DFT results

| Crystal | Method | Remark | Adatom-surface atom exchange rate per path at 25 °C [s⁻¹] | Adatom-surface atom exchange rate per path at 100 °C [s⁻¹] | Adatom-surface atom exchange rate per path at 250 °C [s⁻¹] | Adatom-surface atom exchange rate per path at 400 °C [s⁻¹] |
|---|---|---|---|---|---|---|
| a single Mo adatom on Ta(110) with Ga in a quarter of its top layer | transition-state theory on PBEsol with r²SCAN+rVV10's prefactor | not checked against measurements; the added element's arrangement is assumed; the prefactor is assumed, and may be tenfold off | 4.2e-06 | 0.018 | 260 | 51000 |